Simulation summary

SevenNet-l3i5 (machine-learned potential) gives In2TaScAs2 in F222 (+0.75% (001) biaxial strain) a total energy per atom referenced to zero strain of 1.027 meV per atom and a ⟨σ∥⟩ (tension positive) of 1.102 GPa.
MACE-MPA-0 (machine-learned potential) gives PdPTe in Cm (uniaxial strain ε = -1% along [100]) (remark: doubtful: it relaxed to a cell whose proportions differ from the given one's by over 8%) an average volume per atom of 20 Å³ per atom.